{"compound": "alpha-Al2O3", "space_group": "R-3c", "system": "substitutional magnesium impurity at the aluminum site, charge 0, spin 1/2, about C1 symmetry, nucleus: O with 4 Al at 1.88 to 2.04 Å, 2.46 Å from the atom with the most spin", "method": "HSE06", "principal ¹⁷O hyperfine value (smallest in size) [MHz]": 7.83, "principal ¹⁷O hyperfine value (middle in size) [MHz]": 7.94, "principal ¹⁷O hyperfine value (largest in size) [MHz]": -83.5, "core-polarization part of the isotropic ¹⁷O hyperfine coupling [MHz]": 25.4}
{"compound": "amorphous HfO2 with 6.7 OH per nm²", "system": "reaction O-H* + Ru(tmm)(CO)3 → O-Ru(CO)3(tmm·H)* (Ru(tmm)(CO)3 = tricarbonyl(trimethylenemethane)ruthenium) at a full inhibitor layer of acetylacetone (enol) (bound by Hacac + OH* → C5H7O2* + H2O; 3.3 per nm²), less one molecule per cell,, 1.19 nm² cell, gas at 10 Pa", "method": "transition-state theory on rev-vdW-DF2//r2SCAN+rVV10", "remark": "not checked against measurements; a higher saddle may lie on the way; an unconfirmed saddle; one patch of a glass that a learned potential made; the product can fall back, so it assumes a further step that takes 1 s; with estimated vibrations", "log10 of the net rate per site in s⁻¹, ignoring competing reactions (150 °C)": -28.7, "log10 of the net rate per site in s⁻¹, ignoring competing reactions (250 °C)": -26.0, "log10 of the net rate per site in s⁻¹, ignoring competing reactions (350 °C)": -24.1}